Simulation summary

| compound | system | theory | remark | mean harmonic wavenumber weighted by IR intensity [1/cm] | ν̃_harm with H replaced by ²H [1/cm] |
|---|---|---|---|---|---|
| α-cristobalite SiO2(101) with 4.9 single silanols per nm² | band of the O-H stretch of weakly hydrogen-bonded OH bonded to Si (2 modes per cell) at the reacting site after the step O-H* + Si(nPr)Cl3 → O-SiCl3* + C3H8, 1.6 nm² cell | r2SCAN+rVV10 | such values missed their lab check in r2SCAN+rVV10; the product may have lower forms | 3755 | 2736 |